{"formula": "As-site Ga near the Al2O3/GaAs(001) interface with arsenic-terminated GaAs", "case": "9.4 Å into the GaAs from interface 2, the lower As-terminated (001) face of GaAs against Al2O3, at a site bonded to 4 Ga", "xc": "HISS", "remark": "one site in one model; one charge is only metastable; not converged with the cell's size; the same calculation in HSE06 missed its lab check", "Fermi level position above the GaAs VBM where the stable charge state changes between +2 and +1 [eV]": -0.17}
{"formula": "As-vacancy defect near the interface between HfO2 and GaAs(110)", "case": "5.0 Å into the GaAs from interface 1, the upper (110) face of GaAs against HfO2, site bonded to 4 Ga", "xc": "TASK", "remark": "one site in one model; one charge is only metastable; the same calculation in HSE06 missed its lab check", "Fermi level position above the GaAs VBM where the stable charge state changes between +3 and +2 [eV]": -0.12, "Fermi level position above the GaAs VBM where the stable charge state changes between +3 and +1 [eV]": -0.33, "Fermi level position above the GaAs VBM where the stable charge state changes between +2 and +1 [eV]": -0.54}
{"formula": "H interstitial near the interface of pseudomorphic Al0.25Ga0.75As with GaAs(001)", "case": "site 7.0 Å into the GaAs layer from interface 2, +1 charge state bonded to 1 As + 1 Ga, -1 charge state bonded to 1 Ga", "xc": "r2SCAN meta-GGA", "remark": "one site in one model; its depth differs with its charge; the same calculation in HSE06 missed its lab check", "Fermi level position above the GaAs VBM where the stable charge state changes between +1 and -1 [eV]": 0.59}